V2Re2S3Te5 [P3m1], on the lattice of Mo2Re2S3Te5
functional: PBEsol+DMFT
calculated band gap: 0.0 eV

Ba2PbTe3 [#164]
functional: rVV10
calculated band gap: 1.6 eV

Sc4As2Se3 [C2/m]
functional: HSE06 hybrid DFT
calculated band gap: 0.7 eV

Ti5Nb [#38]
functional: BLYP
calculated band gap: 0.0 eV